Calculations on Si$_{3}$H$_{8}$ dissociation into SiH$_{3}$SiH$_{2}$ and SiH$_{3}$ on the Si-terminated (011) surface of MnP-type RhSi (lattice axes b < a < c) with r²SCAN+rVV10//rev-vdW-DF2 (remark: not checked against measurements; an adsorbate has partly split) yield a Δ$_{r}$E for separately adsorbed species of -1.83 eV.

With HSE06-D3(BJ)//r²SCAN+rVV10, we obtain for the reaction Ge2H6(g) → GeH3* + GeH3* (dissociative adsorption; GeH3 goes to the Si atom and GeH3 to the Ge atom) at the two atoms of one dimer (bare Si and bare Ge) on strained Si$_{0.5}$Ge$_{0.5}$(001)-(2×1):H, lattice-matched in plane to Si (−2.0%), with the reaction site excluded from the H coverage (2.36 nm² cell) (remark: not checked against measurements; one random arrangement of the alloy; other bonds change too; the product isn't quite the equation's) a reaction energy from separated reactants to product of -1.17 eV.

With RPBE//rev-vdW-DF2, we obtain for loss of one I atom from adsorbed SiF$_{2}$I to the surface, forming SiF$_{2}$* and I*, on Si-terminated MoSi$_{2}$(112) in the tetragonal phase (remark: not checked against measurements) a Δ$_{r}$E for separately adsorbed species of -0.17 eV.

With rev-vdW-DF2, we obtain for the reaction AlCpI2* → AlI2* + (Cp)* on Al/Rh-terminated RhAl(110) (remark: this method puts whole depositions too far uphill; a pose with a barely broken bond is lower) a Δ$_{r}$E for separately adsorbed species of 0.11 eV.

With rev-vdW-DF2//r²SCAN+rVV10, we obtain for the etch step *MoF3 + *F → MoF4(g) (the Mo is an adatom, and takes F from the terrace) on Mo(110) with 3.6 F per nm² on its terrace (1.12 nm² cell) (remark: not checked against measurements; the open-shell product is less sure) a ΔE$_{rxn}$ (to separated products) of 4.16 eV.

With RPBE//rev-vdW-DF2, we obtain for SiH$_{2}$F* dissociation to SiH$_{2}$* + F* on Si-terminated PtSi(011) (cell axes ordered b < a < c) (remark: not checked against measurements) a Δ$_{r}$E for separately adsorbed species of -0.19 eV.

With optB88-vdW//rev-vdW-DF2, we obtain for the decomposition of surface-bound CH$_{2}$CHCHCH$_{2}$O to surface-bound CH$_{2}$CHCHCH$_{2}$ and oxygen adatom on Ru(10$\bar{1}$1) (remark: not checked against measurements) a Δ$_{r}$E for separately adsorbed species of -0.76 eV.

Calculations on AlH(CH$_{3}$)I* decomposition to AlHI* + CH$_{3}$* on an Al-terminated γ-TiAl(110) slab with RPBE//rev-vdW-DF2 (remark: this method puts whole depositions too far uphill) yield a Δ$_{r}$E for separately adsorbed species of 0.27 eV.

With HSE06-D3(BJ)//r²SCAN+rVV10, we obtain for the reaction O-H* + Si2Cl6 → O-Si(SiCl3)Cl2* + HCl on methylated amorphous SiO$_{2}$ as a model for SiOCH, with 2.8 Si–CH$_{3}$ nm⁻² and 1.4 OH nm⁻² (1.45 nm² cell) (remark: not checked against measurements; one patch of a glass that a learned potential made; the slab may have a lower form) an adsorbed-product state energy with respect to the isolated reactants of -0.89 eV, a ΔE, separated reactants → separated products of -0.75 eV and a byproduct desorption energy, E$_{des}$ of 0.14 eV.

Calculations on the reaction SiH2Cl* → SiHCl* + H* (decomposition of an adsorbed fragment; the group's H moves to a surface Si atom that is three or more bonds from its site, and its Si atom bonds to a surface C atom that is two bonds from its site) at the two atoms of one dimer (Si-SiH2Cl and Si-Cl) on otherwise clean Si(001)-2×1 with one C atom occupying the closest equivalent top site that is not bonded to the site (2.36 nm² cell) with r²SCAN+rVV10 (remark: not checked against measurements; the reference surface relaxed to a lower form) yield an energy of the products relative to the reactants of -0.44 eV and a reaction energy to the product, at the best site found of -0.79 eV.

With optB88-vdW//rev-vdW-DF2, we obtain for the reaction Al(Cp)* → Al* + (Cp)* on Al-terminated Al3Ti(110) (remark: this method puts whole depositions too far uphill) a Δ$_{r}$E for separately adsorbed species of 0.38 eV.

Calculations on the etch step *TiF + *O + HF(g) + HF(g) → *TiF-F + *O-H + HF(g) (HF splitting its H-F bond over TiF and O, with a second HF as the proton's relay) on fluorinated rutile TiO$_{2}$(110) (5.2 terminal F/nm², 5.2 bridging F/nm²) (1.15 nm² cell) with rev-vdW-DF2//r²SCAN+rVV10 (remark: not checked against measurements; other bonds change too; sensitive to the slab's thickness; the surface is metastable, as it has a lower form) yield a minimum ΔE$_{rxn}$ over the sites sampled (separated reactants → separated products) of 0.07 eV.

With r²SCAN+rVV10//rev-vdW-DF2, we obtain for the reaction cyclo[CH(SiH2)CHCHCHCH]* → cyclo[CH(SiH)CHCHCHCH]* + H* on Si-terminated C54-TiSi2(111) (remark: not checked against measurements) a Δ$_{r}$E for separately adsorbed species of -0.29 eV.

Calculations on the reaction Si-O + NH3 → Si-NH2 + H-O of one molecule with one Si-O bond in porous organosilicate glass (SiCOH) with two methyl groups to three Si (modelled as Si27C18O45H54) (at one 1.63 Å bond picked for a low product, with the attacked Si bonded to 3 O and 1 C, and the leaving O to 2 Si at an angle of 138° to the bond) with rev-vdW-DF2 on r²SCAN+rVV10 geometries (remark: the same calculation in r2SCAN+rVV10 missed its lab check on reaction energies; the glass is a bond-switching model) yield a reaction energy ΔE referenced to the isolated molecule and the bare glass, negative if favorable of 0.13 eV.

With optB88-vdW//r²SCAN+rVV10, we obtain for the reaction BuSH → SBu* + H* (by S-H scission, opening one of the surface's Si-N bonds; BuSH = butanethiol) on β-Si$_{3}$N$_{4}$(0001) slab with coverages of 6.0 nm⁻² for Si-H and 6.0 nm⁻² for NH (1.50 nm² cell) (remark: not checked against measurements) an adsorbed-product state energy with respect to the isolated reactants of 0.47 eV.

With ωB97M-V//r²SCAN+rVV10, we obtain for the reaction Ru(CO)3(tmm·H)* + H2 → Ru(CO)2(tmm·H)(H2)* + CO on amorphous Al$_{2}$O$_{3}$ (7.2 OH per nm²) with Ru(tmm)(CO)$_{3}$ chemisorbed as O-Ru(CO)$_{3}$(tmm·H)* via H transfer from O-H* to the tmm ligand (1.11 nm² cell) (remark: not checked against measurements; one patch of a glass that a learned potential made; the precursor's own reaction is doubtful; the slab has a lower form) an adsorbed-product state energy with respect to the isolated reactants of 0.57 eV, a ΔE, separated reactants → separated products of 0.83 eV and a byproduct desorption energy, E$_{des}$ of 0.25 eV.

With rev-vdW-DF2, we obtain for the reaction O2* → 2 O* on Ir(111) precovered with 1.2 (EtCp) per nm² (1.61 nm² cell) (remark: not checked against measurements) a Δ$_{r}$E for separately adsorbed species of -2.18 eV.

Calculations on the reaction Ru(chd)(CO)3 → RuC9H8O3* (in which its C bonds to the surface's N; Ru(chd)(CO)3 = tricarbonyl(1,3-cyclohexadiene)ruthenium) on clean TiN(100) surface (1.16 nm² cell) with rev-vdW-DF2//r²SCAN+rVV10 (remark: not checked against measurements) yield an adsorbed-product state energy with respect to the isolated reactants of -1.05 eV.

Calculations on the etch step Cl2(g) → 2 Cl (each on 1 Al and 2 Ni) (Cl2 breaking its Cl-Cl bond) on clean NiAl(110) surface (0.92 nm² cell) with r²SCAN+rVV10 (remark: not checked against measurements) yield a reaction energy relative to the separated reactants of -4.23 eV.

With RPBE//rev-vdW-DF2, we obtain for the reaction of adsorbed Al(CH$_{3}$)$_{3}$ with adsorbed RhCl(CO)$_{2}$ to form adsorbed Al(CH$_{3}$)$_{3}$Cl and Rh(CO)$_{2}$ on Rh(211) (remark: this method puts whole depositions too far uphill; a pose with a barely broken bond is lower) a Δ$_{r}$E for separately adsorbed species of 0.17 eV.

Calculations on N(CH$_{3}$)$_{2}$(ads) → CH$_{3}$NCH$_{2}$(ads) + H(ads) on HfSi(210) (Si termination, b < c < a setting) with optB88-vdW//rev-vdW-DF2 (remark: not checked against measurements) yield a Δ$_{r}$E for separately adsorbed species of 0.33 eV.

With rev-vdW-DF2//r²SCAN+rVV10, we obtain for the etch step (*Si)SiF3 → *SiF + SiF2(g) (SiF2 leaving; once the site has reacted with 2 HF) on Si(111) whose top-layer Si atoms each carry one H (1.15 nm² cell) (remark: r2SCAN+rVV10 missed its lab check on desorption) a ΔE$_{rxn}$ (to separated products) of 1.75 eV and a reaction energy of the product desorption step of 0.35 eV.

With optB88-vdW//r²SCAN+rVV10, we obtain for the reaction Ru(dmbd)(CO)3 → C9H9O3Ru* + H* (by C-H scission; Ru(dmbd)(CO)3 = tricarbonyl(2,3-dimethylbutadiene)ruthenium) on amorphous WO3 with 4.1 OH per nm² (a model of tungsten's native oxide) (1.46 nm² cell) (remark: not checked against measurements; one patch of a glass that a learned potential made) an adsorbed-product state energy with respect to the isolated reactants of 0.62 eV.

With r²SCAN on r²SCAN+rVV10 geometries, we obtain for the reaction Si-Si + H2O → Si-OH + H-Si of one molecule with one Si-Si bond in hydrogenated amorphous SiC with 42 atomic percent hydrogen (simulated as Si$_{40}$C$_{44}$H$_{60}$) (at one 2.4 Å bond picked for a low transition state, with the attacked Si bonded to 3 C and 1 Si, and the leaving Si to 3 C and 1 Si at angles of 96°, 101° and 118° to the bond) (remark: the same calculation in r2SCAN+rVV10 missed its lab check on reaction energies; the glass is a bond-switching model) a reaction energy ΔE referenced to the isolated molecule and the bare glass, negative if favorable of -0.20 eV.